DFT results

| crystal | symmetry | case | theory | result | experimental value |
|---|---|---|---|---|---|
| Al3P2As | Imm2 | S on the As site, doped with 20% sulfur | r2SCAN meta-GGA | cell parameter a 3.896 Å; b 11.72 Å; unit-cell edge length c 5.504 Å; mean dopant-site bond length (CN = 4) 2.438 Å; volume change per atom -1.346 % | - |
| Ti2CN | R-3m | P on the N site, doped with 14.3% phosphorus | DFT (PBEsol) | cell parameter a 3.044 Å; unit-cell edge length c 14.94 Å; mean dopant-site bond length (CN = 6) 2.300 Å; volume change per atom 4.071 % | - |
| tetragonal WSi2 | I4/mmm | Mo on the W site, -2.4% (001) epitaxial strain, dopant fraction 1/9 | DFT (PBE) | cell parameter a 3.152 Å; unit-cell edge length c 7.936 Å; mean dopant-site bond length (CN = 10) 2.598 Å; volume change per atom -0.016 % | - |
| WMoS3Te | P3m1 | Bi substituting for S (site 6 of 6), 5.56% Bi | PBE+D3(BJ) | cell parameter a 3.234 Å; unit-cell edge length c 25.52 Å; mean dopant-site bond length (CN = 3) 2.866 Å; volume change per atom 1.774 % | - |
| Ta2O5 | Pbam | - | DFT-LDA | cell parameter a 5.630 Å; b 11.74 Å; unit-cell edge length c 3.525 Å; density 6.299 g cm⁻³; mean NN distance 1.850 Å; mean interatomic distance between tantalum and its 5 nearest neighbouring atoms 1.909 Å | Ta2O5 (phase not stated): density 8.2 g/cm³ (printed as specific gravity) |
| PtSeTe | P3m1 | S on the Se site, 1-in-9 replacement | DFT (PBE) | cell parameter a 3.938 Å; unit-cell edge length c 5.237 Å; mean dopant-site bond length (CN = 3) 2.494 Å; volume change per atom -0.482 % | - |
| Mo2SSe2Te | P3m1 | As substituting for S, 1 in 4 | PBE+D3(BJ) | cell parameter a 3.314 Å; unit-cell edge length c 12.69 Å; mean dopant-site bond length (CN = 3) 2.521 Å; volume change per atom 0.154 % | - |
| olivine-type Mg2SnS4 | - | Na on the Mg site (site 1 of 2), 1-in-8 replacement | DFT (PBE) | cell parameter a 13.25 Å; b 7.555 Å; unit-cell edge length c 6.337 Å; mean dopant-site bond length (CN = 6) 2.815 Å; volume change per atom 1.694 % | - |
| maslovite (PtBiTe) | - | Se on the Te site, 1-in-8 replacement | r2SCAN meta-GGA | cell parameter a 6.700 Å; mean dopant-site bond length (CN = 4) 2.753 Å; volume change per atom -1.075 % | - |
| Tl2PbSnTe4 | C2/m | - | DFT (PBEsol) | cell parameter a 14.90 Å; b 4.469 Å; unit-cell edge length c 7.711 Å; density 8.166 g cm⁻³; mean NN distance 3.106 Å; interaxial angle β in the conventional cell 99.57 ° | - |
| Sn2PtS4Se2 | - | P on the Se site in a sheet, 1-in-6 replacement | DFT (PBE) | cell parameter a 3.734 Å; b 19.25 Å; vertical distance between the top and bottom atoms 3.022 Å; mean dopant-site bond length (CN = 3) 2.437 Å; ΔA_atom/A_atom 0.269 % | - |
| Sc3InN4 | Cmmm | C substituting for N (next to 1 In and 5 Sc), 12.5% C | DFT (PBEsol) | cell parameter a 6.406 Å; b 9.051 Å; unit-cell edge length c 3.228 Å; mean dopant-site bond length (CN = 6) 2.275 Å; volume change per atom 1.272 % | - |
| ordered In0.5Al0.5N | P3m1 | - | DFT (PBE) | cell parameter a 3.335 Å; unit-cell edge length c 5.495 Å; density 5.330 g cm⁻³; mean NN distance 1.967 Å; closest atom–atom distance 1.878 Å | - |
| ordered Ga0.5Al0.5P | P3m1 | - | DFT (PBE) | cell parameter a 3.884 Å; unit-cell edge length c 6.389 Å; density 3.157 g cm⁻³; mean NN distance 2.381 Å; mean interatomic distance between gallium and its 4 nearest neighbouring atoms 2.387 Å | - |
| CoFe | P2/c | - | DFT (PBEsol) | cell parameter a 2.431 Å; b 7.924 Å; unit-cell edge length c 4.849 Å; density 8.658 g cm⁻³; mean NN distance 2.419 Å; interaxial angle β in the conventional cell 109.5 ° | CoFe (wairauite, Pm-3m): density 8.2 g/cm³ |
| Ti4Si3Ge | Cmmm | Sc substituting for Ti (site 1 of 2), 25% Sc | DFT-LDA | cell parameter a 7.537 Å; b 8.305 Å; unit-cell edge length c 3.758 Å; mean dopant-site bond length (CN = 12) 2.804 Å; volume change per atom 4.133 % | - |